DFT results

tetragonal PtCuGa4(101) surface in P4/mmm, 13.5 Å slab
functional: BEEF-vdW
N(E) within ~0.2 eV of EF: 0.388 states/eV per atom

tetragonal RuPt in P4/nmm, zinc replacing platinum, sublattice concentration 1/16
functional: r²SCAN+rVV10
substitution energy: -0.4 eV

orthorhombic Bi2Se2ICl in Pmn21
functional: MACE-MPA-0 (machine-learned potential)
highest zone-center phonon frequency of the computed cell: 188.4 1/cm

tetragonal Cu5GaAl2(100) surface in I4/mmm, 6.3 Å slab
functional: PBEsol
E_surf: 1.3 J m-2

orthorhombic Mg5PbNb2Ir8 in Cmmm, pair in the middle configuration
functional: HSE06
remark: doubtful: the average over energy may be far from the value at the Fermi level itself, and can even change the other way
N(E) within ~0.4 eV of EF: 0.252 states/eV per atom

Ti2TaBi in P4/mmm, (110) surface, 7.4 Å film
functional: HSE06
remark: doubtful: it includes the strain energy of another functional's geometry
E_surf: 1.4 J m-2

orthorhombic FrAuSe in Cmcm
functional: HSE06
calculated smallest direct gap: 2.542 eV

La2ScAg in P4mm, neutral Ag vacancy, 32-atom cell
functional: r²SCAN+SOC
N(E) within ~0.4 eV of EF: 1.384 states/eV per atom